Computed values

methylated amorphous SiO2 (a model of SiOCH), with 2.8 Si-CH3 and 1.4 OH per nm², reaction [C4H9O3P]H* + Ru(EtCp)(dmpd) → [C4H9O3P]Ru(EtCp)* + Hdmpd (Ru(EtCp)(dmpd) = (2,4-dimethylpentadienyl)(ethylcyclopentadienyl)ruthenium) at a full inhibitor layer of butylphosphonic acid (bound by BuPO3H2 + OH* → PC4H10O3* + H2O; 0.7 per nm²), 1.45 nm² cell, gas at 10 Pa | transition-state theory on ωB97M-V//r²SCAN+rVV10 (remark: not checked against measurements; one patch of a glass that a learned potential made; the slab may have a lower form; with estimated vibrations) | Arrhenius-form activation energy for release of the gaseous product from the surface at 250 °C: 0.83 eV | lg(k_des/s⁻¹) for gaseous product desorption, T = 250 °C: 11.7
amorphous Si3N4 surface with 4.3 NH2 nm⁻² and 4.3 NH nm⁻², reaction N-H* + BCl3 → N-BCl2* + HCl, 1.16 nm² supercell, gas pressure 10 Pa | transition-state theory on r²SCAN+rVV10 (remark: not checked against measurements; its edge-sharing tetrahedra may be unusually reactive; one patch of a glass that a learned potential made; the adsorbed by-product has given its proton to another atom; the slab has a lower form) | Arrhenius-form activation energy for release of the gaseous product from the surface at 250 °C: 0.77 eV | log10 of the product desorption prefactor in s⁻¹ (250 °C): 16.2 | lg(k_des/s⁻¹) for gaseous product desorption, T = 250 °C: 8.9